Simulation summary

Task: estimate the r2SCAN+rVV10 with HSE06 band edges result for Te on Al's site in Al2SiTe (I-42d) (in the growth that favours it most).
Answer: formation energy in the +2 charge state with the Fermi level at the valence band maximum 2.14 eV, formation energy in the +1 charge state with the Fermi level at the valence band maximum 2.09 eV, formation energy in the 0 charge state with the Fermi level at the valence band maximum 2.41 eV and formation energy in the -1 charge state with the Fermi level at the valence band maximum 3.30 eV

Task: estimate the r2SCAN with HSE06 band edges result for Cl on F's site in ZrF4 (P21/c) (site 4e at 0.14 0.66 0.52, in the growth that favours it most) (remark: further charges may be stable).
Answer: formation energy in the +4 charge state with the Fermi level at the valence band maximum -5.48 eV, formation energy in the +3 charge state with the Fermi level at the valence band maximum -4.55 eV, formation energy in the +2 charge state with the Fermi level at the valence band maximum -3.73 eV, formation energy in the +1 charge state with the Fermi level at the valence band maximum -1.58 eV and formation energy in the 0 charge state with the Fermi level at the valence band maximum 0.76 eV